DFT results

Pb1 S24 Sc23 Se24 (P1) by DFT-r2SCAN → magnetic moment per atom 0.0 μB per atom
F4 O1 Rb1 Sb1 (P4/m) by r²SCAN+rVV10 → magnetic moment per atom 0.0 μB per atom
Br2 S1 Zn1 (R3m) by DFT-r2SCAN → magnetic moment per atom 0.0 μB per atom
C1 N2 Sr1 (I4/mcm) by HSEsol → magnetic moment per atom 0.0 μB per atom
As2 O8 Ra3 (P-3) by DFT-r2SCAN → magnetic moment per atom 0.0 μB per atom
Be2 Os2 P1 Si1 (C2) by DFT-r2SCAN → magnetic moment per atom 0.0 μB per atom
Ni2 Os1 Ta1 (Cmcm) by DFT-r2SCAN → magnetic moment per atom 0.0 μB per atom
Na1 Rb2 (P6_3/mmc) by r²SCAN+rVV10 → magnetic moment per atom 0.0 μB per atom
Fe1 Mn2 Nb1 Si1 Zr1 (Cmc2_1) by DFT-r2SCAN → magnetic moment per atom 0.0 μB per atom
Ge2 La1 (P6/mmm) by r²SCAN+rVV10 → magnetic moment per atom 0.0 μB per atom
chalcopyrite In0.5Ga0.5P by HSE06+D3 → magnetic moment per atom 0.0 μB per atom
BiNi2O4 (Fd-3m) by DFT-r2SCAN (remark: the magnetic order is undecided) → magnetic moment per atom 0.4 μB per atom